Calculated properties

Within rev-vdW-DF2, Sr4PbTeSe4 in I4/m (remark: doubtful: it includes the strain energy of another functional's geometry) is found to have an energy of mixing from Sr4PbSe5 and Sr4PbTe5 in the I4/m structure of 8.338 meV/atom.